Calculated properties

At the transition-state theory on ωB97M-V//r²SCAN+rVV10 level, the reaction SiH3* + H* → SiH2* + H2(g) (elimination from an adsorbed fragment; the group's H leaves with the other site's H) at the two atoms of one dimer (Si-SiH3 and Si-H) on Si(001)-(2×1):H surface, apart from the reacting sites (surface supercell of 2.36 nm²) (remark: not checked against measurements) shows a decadic logarithm of the kinetic constant for passing over the barrier, k in s⁻¹, at 400 °C of -8.8, a decadic logarithm of the kinetic constant for passing over the barrier, k in s⁻¹, at 600 °C of -3.4, a decadic logarithm of the kinetic constant for passing over the barrier, k in s⁻¹, at 800 °C of 0.0 and a decadic logarithm of the kinetic constant for passing over the barrier, k in s⁻¹, at 1000 °C of 2.3.
According to transition-state theory on rev-vdW-DF2//r²SCAN+rVV10, the reaction SiH3Cl(g) → SiH3* + Cl* (dissociative adsorption; SiH3 goes to the Ge atom and Cl to the Si atom) at the two atoms of one dimer (bare Si and bare Ge) on Si(001)-(2×1):H surface, apart from the reacting sites (surface supercell of 2.36 nm²) (remark: r2SCAN+rVV10 missed its lab check on barriers) has a log10 of the rate constant in s⁻¹ from the adsorbed state at 800 °C of 10.6 and a log10 of the rate constant in s⁻¹ from the adsorbed state at 1000 °C of 10.8.